tetragonal GdCdPb<sub>2</sub> (P4/mmm) by r²SCAN -> crystallographic density D<sub>x</sub> 10.61 g/cm^3, energy above the convex hull of competing phases -4 meV atom⁻¹, crystal binding energy relative to isolated atoms 3.09 eV per atom, total density of states (TDOS) at E<sub>F</sub> 0.40 per eV per atom
tetragonal CsLiSe (P4/nmm) by r²SCAN -> crystallographic density D<sub>x</sub> 4.15 g/cm^3, energy above the convex hull of competing phases -25 meV atom⁻¹, crystal binding energy relative to isolated atoms 2.98 eV per atom
monoclinic Au<sub>2</sub>CdIn (Pm) by r²SCAN -> crystallographic density D<sub>x</sub> 12.60 g/cm^3, energy above the convex hull of competing phases 20 meV atom⁻¹, crystal binding energy relative to isolated atoms 2.81 eV per atom, total density of states (TDOS) at E<sub>F</sub> 0.31 per eV per atom
monoclinic Na<sub>2</sub>GeSe<sub>3</sub> (P2<sub>1</sub>/c) by r²SCAN+rVV10 -> crystallographic density D<sub>x</sub> 3.80 g/cm^3, energy above the convex hull of competing phases -7 meV atom⁻¹, crystal binding energy relative to isolated atoms 3.29 eV per atom; vs lab value: Na2GeSe3 (monoclinic, second modification): density 3.76 g/cm³ (experimental density)
orthorhombic Sc<sub>3</sub>Fe<sub>2</sub>Si<sub>3</sub> (Cmcm), treated as non-magnetic by r²SCAN -> crystallographic density D<sub>x</sub> 4.41 g/cm^3, crystal binding energy relative to isolated atoms 5.07 eV per atom, total density of states (TDOS) at E<sub>F</sub> 0.406 per eV per atom
tetragonal Ce<sub>3</sub>O<sub>2</sub>Se<sub>3</sub> (I4/mmm) by r²SCAN -> crystallographic density D<sub>x</sub> 6.30 g/cm^3, energy above the convex hull of competing phases 27 meV atom⁻¹, crystal binding energy relative to isolated atoms 5.96 eV per atom, total density of states (TDOS) at E<sub>F</sub> 1.41 per eV per atom
hexagonal Ag<sub>3</sub>Ga (P-6m2) by r²SCAN+rVV10 -> crystallographic density D<sub>x</sub> 9.77 g/cm^3, energy above the convex hull of competing phases 25 meV atom⁻¹, crystal binding energy relative to isolated atoms 3.13 eV per atom, total density of states (TDOS) at E<sub>F</sub> 0.23 per eV per atom
ScInSe2 (R-3m) by r²SCAN+rVV10 -> crystallographic density D<sub>x</sub> 5.27 g/cm^3, energy above the convex hull of competing phases 36 meV atom⁻¹, crystal binding energy relative to isolated atoms 4.43 eV per atom
trigonal MgZn<sub>7</sub>O<sub>8</sub> (P3m1) by r²SCAN -> crystallographic density D<sub>x</sub> 5.36 g/cm^3, energy above the convex hull of competing phases 12 meV atom⁻¹, crystal binding energy relative to isolated atoms 3.96 eV per atom
cubic Pd<sub>3</sub>S<sub>4</sub> (Fd-3m) by r²SCAN -> crystallographic density D<sub>x</sub> 5.87 g/cm^3, energy above the convex hull of competing phases 89 meV atom⁻¹, crystal binding energy relative to isolated atoms 3.77 eV per atom, total density of states (TDOS) at E<sub>F</sub> 0.28 per eV per atom
monoclinic NaTlBaO<sub>3</sub> (C2/c) by r²SCAN -> crystallographic density D<sub>x</sub> 7.02 g/cm^3, energy above the convex hull of competing phases -1 meV atom⁻¹, crystal binding energy relative to isolated atoms 4.02 eV per atom
monoclinic BT2 (BaTi<sub>2</sub>O<sub>5</sub>) (C2) by r²SCAN -> crystallographic density D<sub>x</sub> 5.09 g/cm^3, energy above the convex hull of competing phases 5 meV atom⁻¹, crystal binding energy relative to isolated atoms 6.59 eV per atom; vs lab value: density 5.2 g/cm³ (monoclinic, single crystal)